Simulation summary

PBEsol ΔSCF on r²SCAN+rVV10 geometries predicts that an N atom (in C6H6N; bonded to H and C, and to Si of the surface) of the adsorbed product of the step OH* + aniline → NHPh* + H2O on α-cristobalite SiO2(101) surface with 4.9 single silanol groups per nm² (θ = 0.61 nm⁻²) (remark: not checked against measurements; the product may have lower forms) has a N 1s CLS vs. N bonded to 2 H and C in gaseous benzenamine of -0.92 eV.